Computed values

NbZr<sub>7</sub> (P-6m2, hexagonal) | r2SCAN meta-GGA | ρ 6.66 g/cm³ | E<sub>compound</sub> − E<sub>competing</sub> phases 91 meV/atom | E<sub>coh</sub> 5.69 eV atom⁻¹ | density of states at the Fermi level 1.27 per eV per atom
Hg<sub>2</sub>Mg<sub>3</sub>Ba (P6/mmm, hexagonal) | GGA-PBEsol | ρ 6.46 g/cm³ | density of states at the Fermi level 0.65 per eV per atom
Mn2Be3B (P63/mmc) | r2SCAN meta-GGA | ρ 4.90 g/cm³ | E<sub>compound</sub> − E<sub>competing</sub> phases 51 meV/atom | E<sub>coh</sub> 4.25 eV atom⁻¹ | density of states at the Fermi level 0.33 per eV per atom
AlPbF<sub>5</sub> (P2<sub>1</sub>/m, monoclinic) | r2SCAN meta-GGA | ρ 6.04 g/cm³ | E<sub>compound</sub> − E<sub>competing</sub> phases 31 meV/atom | E<sub>coh</sub> 4.84 eV atom⁻¹
MgGe<sub>2</sub>Sb<sub>2</sub>S<sub>2</sub> (P-3m1, trigonal) | r2SCAN+rVV10 | ρ 4.39 g/cm³ | E<sub>coh</sub> 3.61 eV atom⁻¹
Pd<sub>2</sub>BaAsP (I4/mmm, tetragonal) | r2SCAN meta-GGA | ρ 7.37 g/cm³ | E<sub>compound</sub> − E<sub>competing</sub> phases 15 meV/atom | E<sub>coh</sub> 4.16 eV atom⁻¹ | density of states at the Fermi level 0.32 per eV per atom
BeCuNi<sub>2</sub> (Fm-3m, cubic) | r2SCAN meta-GGA | ρ 7.92 g/cm³ | E<sub>compound</sub> − E<sub>competing</sub> phases 106 meV/atom | E<sub>coh</sub> 4.38 eV atom⁻¹ | density of states at the Fermi level 0.23 per eV per atom
MgTiRh2 (Fm-3m) | r2SCAN meta-GGA | ρ 7.97 g/cm³ | E<sub>compound</sub> − E<sub>competing</sub> phases 10 meV/atom | E<sub>coh</sub> 5.15 eV atom⁻¹ | density of states at the Fermi level 0.14 per eV per atom